{"compound": "Hf2NbGe2", "space_group": "P4/mbm", "method": "r2SCAN meta-GGA", "cell volume per atom [Å^3/atom]": 18.0}
{"compound": "Ta3NbIr8", "space_group": "P1", "method": "r2SCAN meta-GGA", "cell volume per atom [Å^3/atom]": 15.4}
{"compound": "Ag2In2STe2Se", "space_group": "C2", "method": "TM", "remark": "doubtful: this method may have relaxed the cell to another structure than the given one", "cell volume per atom [Å^3/atom]": 28.4}
{"compound": "ScBN2", "space_group": "P3m1", "method": "HSE06 hybrid DFT", "cell volume per atom [Å^3/atom]": 10.1}
{"compound": "Ga2AlAsTe3", "space_group": "Cm", "method": "r2SCAN meta-GGA", "cell volume per atom [Å^3/atom]": 28.9}
{"compound": "RbNaMgCdBi2", "space_group": "Pmm2", "method": "PET-MAD-S 1.6 (machine-learned potential)", "cell volume per atom [Å^3/atom]": 33.6}
{"compound": "Mg4Cd4S4Te3Se", "space_group": "I4/mmm", "method": "r2SCAN meta-GGA", "cell volume per atom [Å^3/atom]": 22.8}
{"compound": "Np2Pt2In", "space_group": "P4/mbm", "method": "DFT (PBEsol)", "remark": "not the ground state", "cell volume per atom [Å^3/atom]": 21.3}
{"compound": "Zn2WCu12", "space_group": "C2/m", "method": "DFT (PBEsol)", "cell volume per atom [Å^3/atom]": 12.0}
{"compound": "PtNi2Te3Se2S", "space_group": "P1", "method": "r²SCAN+rVV10", "cell volume per atom [Å^3/atom]": 20.5}
{"compound": "TiMnSb", "space_group": "Pnma", "method": "r2SCAN meta-GGA", "remark": "doubtful", "cell volume per atom [Å^3/atom]": 18.3}
{"compound": "Ga2In8As3PSb6", "space_group": "Pm", "method": "DFT (PBEsol)", "cell volume per atom [Å^3/atom]": 30.6}
{"compound": "Rb2Na2Cd2Te3Se", "space_group": "Pm", "method": "DFT (PBEsol)", "cell volume per atom [Å^3/atom]": 33.6}
{"compound": "RbKMg2Sb2", "space_group": "P4mm", "method": "mBEEF", "cell volume per atom [Å^3/atom]": 33.3}
{"compound": "NaHg2GaO4", "space_group": "I-42m", "method": "DFT (PBEsol)", "cell volume per atom [Å^3/atom]": 15.3}
{"compound": "Mn3Sn", "space_group": "P6_3/mmc", "method": "PET-OMat-S (machine-learned potential)", "cell volume per atom [Å^3/atom]": 13.1}
{"compound": "MgAu8Al2", "space_group": "C2/m", "method": "EAM (force field)", "cell volume per atom [Å^3/atom]": 17.2}
{"compound": "Y2Rh2Zn", "space_group": "Immm", "method": "r²SCAN+D3(BJ)", "cell volume per atom [Å^3/atom]": 19.5}
{"compound": "CuHgCo2S4", "space_group": "P2/m", "method": "DFT (PBEsol)", "cell volume per atom [Å^3/atom]": 16.5}
{"compound": "Au3Ag2In", "space_group": "Pmmn", "method": "PET-MAD-S 1.6 (machine-learned potential)", "cell volume per atom [Å^3/atom]": 18.3}
{"compound": "TaWCN", "space_group": "P-6m2", "method": "DFT (PBEsol)", "cell volume per atom [Å^3/atom]": 10.5}
{"compound": "Ti3NbFe2", "space_group": "P4/mmm", "method": "r2SCAN meta-GGA", "cell volume per atom [Å^3/atom]": 14.3}
{"compound": "Mg2AuAl", "space_group": "Fmmm", "method": "optPBE-vdW", "cell volume per atom [Å^3/atom]": 18.4}
{"compound": "Nb2MoSi2", "space_group": "P4/mbm", "method": "HSE06 hybrid DFT", "cell volume per atom [Å^3/atom]": 15.1}